{"compound": "SrPd₂P₂", "space_group": "I4/mmm, No. 139", "method": "DFT-LDA", "DOS within ~0.2 eV of EF [states/eV per atom]": 0.358}
{"compound": "TaGeSi", "space_group": "C2/m", "method": "DFT-LDA", "DOS within ~0.2 eV of EF [states/eV per atom]": 0.279}
{"compound": "NbWSi₂C₄", "space_group": "P3m1, No. 156", "method": "BLYP", "DOS within ~0.2 eV of EF [states/eV per atom]": 0.442}
{"compound": "MgNiTh₂N₄", "space_group": "Pmm2, No. 25", "system": "shear strain of +1.5% between the [001] and [100] directions", "method": "r2SCAN meta-GGA", "DOS within ~0.2 eV of EF [states/eV per atom]": 0.197, "strain energy [meV atom⁻¹]": 0.234, "τ [GPa]": 0.339}
{"compound": "Si₄C₃Ge", "space_group": "Pmm2, No. 25", "system": "under biaxial strain of +2% in the (001) plane, other dimensions fixed", "method": "rev-vdW-DF2", "DOS within ~0.2 eV of EF [states/eV per atom]": 0.107, "average in-plane stress (tensile positive) [GPa]": 6.879}
{"compound": "Ta4W3", "space_group": "P6/mmm", "method": "r²SCAN+SOC", "DOS within ~0.2 eV of EF [states/eV per atom]": 0.803}
{"compound": "Ti₃MoAl₄", "space_group": "C2/m, No. 12", "method": "HISS", "DOS within ~0.2 eV of EF [states/eV per atom]": 0.432}
{"compound": "Sn2Te3", "space_group": "R-3m", "method": "DFT-LDA", "DOS within ~0.2 eV of EF [states/eV per atom]": 0.538}
{"compound": "HfPt₅", "space_group": "Cmmm, No. 65", "method": "AM05", "DOS within ~0.2 eV of EF [states/eV per atom]": 0.739}
{"compound": "YGe3", "space_group": "Pm-3m", "method": "DFT-LDA", "DOS within ~0.2 eV of EF [states/eV per atom]": 0.503, "G_VRH [GPa]": 35.59, "Hill-averaged Young's modulus [GPa]": 94.05, "elastic stiffness c11 [GPa]": 117.3, "elastic stiffness c12 [GPa]": 72.85, "elastic stiffness c44 [GPa]": 48.78}
{"compound": "LaIr₃Rh₂", "space_group": "P6/mmm, No. 191", "method": "r²SCAN+rVV10", "DOS within ~0.2 eV of EF [states/eV per atom]": 1.158}
{"compound": "Ru₂Pt", "space_group": "P6₃/mmc, No. 194", "method": "WC", "DOS within ~0.2 eV of EF [states/eV per atom]": 1.162}
{"compound": "AuGeAs₂", "space_group": "C2/m, No. 12", "system": "under 5 GPa", "method": "r2SCAN meta-GGA", "DOS within ~0.2 eV of EF [states/eV per atom]": 0.314, "mean Fermi speed [10⁵ m/s]": 9.696}
{"compound": "BaMgAg2Si", "space_group": "I-4m2", "method": "r2SCAN meta-GGA", "DOS within ~0.2 eV of EF [states/eV per atom]": 0.370, "Drude plasma energy ħω_p averaged over directions [eV]": 3.564, "bare in-plane plasma frequency ωp,ab [eV]": 3.724, "Drude plasma frequency for light polarized along c [eV]": 3.218, "bulk resistivity × MFP, directional mean [10⁻¹⁶ Ω m²]": 24.81, "resistivity–mean free path product in the basal plane [10⁻¹⁶ Ω m²]": 21.85}
{"compound": "NbTi₃Sb₂P₂", "space_group": "P3m1, No. 156", "method": "r²SCAN+SOC", "DOS within ~0.2 eV of EF [states/eV per atom]": 0.408}
{"compound": "Pt2Au3", "space_group": "R-3m", "system": "+2% biaxial strain in the (0001) plane", "method": "DFT-LDA", "DOS within ~0.2 eV of EF [states/eV per atom]": 0.500}